Computed values

* Co2Lu3Mg3Y (space group Pm): optB88-vdW (remark: doubtful: it includes the strain energy of another functional's geometry) Mg3Y4Co2–Mg3Lu4Co2 mixing energy (P2/m endmembers as reference) 5.317 meV per atom